DFT results

Within r²SCAN, the (100) surface of NaFeAs (space group P4/nmm) (3.9 Å film) (remark: doubtful: it includes the strain energy of another functional's geometry) is found to have a surface energy of 1.05 J/m².
A (110)-oriented surface of monteponite (cadmium monoxide) (6.7 Å slab) was studied in GGA-PBEsol, where its surface energy equals 1.32 J/m². Experiment gives CdO (Fm-3m) a mean surface energy of 0.5 J/m² (rough surface enthalpy from heat of dissolution of powder, heat of solution calorimetry).
Within PBE+D3(BJ), the (11-20) surface of InGaAlAs3 (space group P3m1) (6.2 Å film) (remark: doubtful: it includes the strain energy of another functional's geometry) is found to have a surface energy of 0.80 J/m².
Within PET-OMat-S (machine-learned potential), trigonal InAlSb₂(112̄0) (space group P3m1) (8.9 Å slab) is found to have a surface energy of 0.37 J/m².
Within GGA-PBEsol, cubic W₃Ni(111) (space group Pm3̄m) (8.9 Å slab) is found to have a surface energy of 3.13 J/m².
cubic YPdGe(110) (space group F4̄3m) (11.4 Å slab) was studied in GGA-PBE, where its surface energy equals 0.99 J/m².
tetragonal TiSnO₄(100) (space group I4̄m2) (5.8 Å slab) was studied in GGA-PBE, where its surface energy equals 0.62 J/m².
The (100) surface of Mg3NP (space group Pnma) (5.9 Å film) was studied in GGA-PBE, where its surface energy equals 0.95 J/m².
Within GGA-PBE, tetragonal rutile vanadium(IV) oxide(100) (4.5 Å slab) (remark: doubtful: it includes the strain energy of another functional's geometry) is found to have a surface energy of 0.73 J/m².
beta-lithium metagallate(100) (8.1 Å slab) was studied in MACE-MPA-0 (machine-learned potential), where its surface energy equals 1.20 J/m².
Within PET-MAD-S 1.6 (machine-learned potential), rhombohedral BAlNP(112̄0) (space group R3m) (4.7 Å slab) is found to have a surface energy of 1.62 J/m².
rhombohedral elemental bismuth(0001) (7.8 Å slab) was studied in PET-OMAD-S (machine-learned potential), where its surface energy equals 0.25 J/m². In experiments on Bi (phase not stated), the mean surface energy is 0.55 J/m² (523 K, approximate value).
Within GGA-PBEsol, orthorhombic NbMo(100) (space group Cmmm) (9.7 Å slab) (remark: doubtful: it includes the strain energy of another functional's geometry) is found to have a surface energy of 3.39 J/m².
Within EAM (force field), the (11-20) surface of Al2Ni (space group P-3m1) (5.6 Å film) is found to have a surface energy of 1.45 J/m².
Within PET-OMAD-S (machine-learned potential), 4H-zinc monosulfide(101̄0) (16.7 Å slab) is found to have a surface energy of 0.61 J/m².
Within r²SCAN, the (11-20) surface of InScO3 (space group P3m1) (8.4 Å film) is found to have a surface energy of 1.41 J/m².
Within LDA, monoclinic Hg₃Zn₂SeTe₄(010) (space group Cm) (6.7 Å slab) (remark: doubtful: it includes the strain energy of another functional's geometry) is found to have a surface energy of 0.38 J/m².
A (110)-oriented surface of orthorhombic calcium selenite (CaSeO₃) (space group Pnma) (10.3 Å slab) was studied in GGA-PBE, where its surface energy equals 0.41 J/m².
zincblende cadmium(II) telluride(110) (4.7 Å slab) was studied in GGA-PBE, where its surface energy equals 0.16 J/m².
Within revPBE, the (11-20) surface of MgZnO2 (space group P3m1) (4.9 Å film) (remark: doubtful: it includes the strain energy of another functional's geometry) is found to have a surface energy of 1.02 J/m².
Within LDA, cubic lanthanum oxide fluoride(110) (space group F4̄3m) (8.2 Å slab) (remark: doubtful: it includes the strain energy of another functional's geometry) is found to have a surface energy of 0.95 J/m².
The (11-20) surface of GaAlN2 (space group P3m1) (7.9 Å film) was studied in GGA-PBEsol, where its surface energy equals 2.13 J/m².
tetragonal PdAu₃(100) (space group I4/mmm) (6.1 Å slab) was studied in PET-OMAD-S (machine-learned potential), where its surface energy equals 1.43 J/m².
orthorhombic SnGeO₄(100) (space group Cmmm) (9.7 Å slab) was studied in GGA-PBE (remark: doubtful: it includes the strain energy of another functional's geometry), where its surface energy equals 1.06 J/m².